crystal  space group  system  functional  defect formation energy [eV]
CsCrVCl6  P312  neutral Li interstitial, 27-atom cell, from the pure elements  PET-OMat-S (machine-learned potential)  -1.66